Computed values

According to rev-vdW-DF2, an ordered monolayer of the amine C18H39N (R-NH2 → RNH2*, R = octadecyl) on unmodified copper (100) (5.26 molecules per nm², 2 per cell) (remark: not checked against measurements; not every molecule is bonded to the surface) has a reaction energy per molecule relative to the uncoated surface and gas-phase molecules (negative = favorable) of -2.11 eV and an energy change per unit area on reaction of the gas with the uncoated surface (negative if energy is released) of -11.1 eV/nm².